crystal; space group; theory; result
Ti8In2N4SeS; Imm2, no. 44; PET-OMAD-S (machine-learned potential); "Voigt–Reuss–Hill shear modulus 89.59 GPa; modulus of elasticity (Hill average) 223.4 GPa; maximum phonon frequency at Γ (simulation cell) 586.8 cm⁻¹; enthalpy of mixing ΔH_mix from the P-6m2 end members Ti4InN2S and Ti4InN2Se 4.391 meV atom⁻¹; Hill-averaged Poisson ratio 0.247; polycrystalline longitudinal elastic wave velocity vl 6.589 km s⁻¹"
RhPt3Zn4; P4/mmm, no. 123; SevenNet-0 (machine-learned potential); "Voigt–Reuss–Hill shear modulus 17.49 GPa; modulus of elasticity (Hill average) 50.66 GPa; C11 217.9 GPa; C12 108.5 GPa; C13 159.5 GPa; C33 182.6 GPa"